pyrite-type PtP2: theory against experiment

Lattice constant a
- calculated, DFT (PBEsol): 5.694 Å
- calculated, hybrid DFT (HSE06): 5.695 Å
- calculated, DFT (PBE): 5.749 Å
- calculated, DFT (r2SCAN): 5.723 Å
- measured: 5.696 Å (pyrite type)